Computed values

According to r2SCAN, Sr$_{2}$YGaS$_{5}$ in Cmc2$_{1}$ (at 300 K) has a median speed of heat-carrying phonons along the highest-κ direction of 1.8 km s⁻¹ and a κ-weighted median phonon lifetime for transport along the most conductive direction of 6.3 ps.